{"formula": "CaMgSb2", "sg": "Pmmn", "case": "(100) surface, 4.4 Å film", "xc": "r2SCAN meta-GGA", "E_vac − E_VBM [eV]": 4.43}
{"formula": "Au₂Cu₄Sn₅Bi intermetallic", "sg": "P3m1, No. 156", "case": "neutral copper vacancy (VCu) (next to 3 Bi, 2 Cu and 3 Sn), vs. pure elements, 36 atoms/cell", "xc": "r2SCAN meta-GGA", "E_form [eV]": 0.14}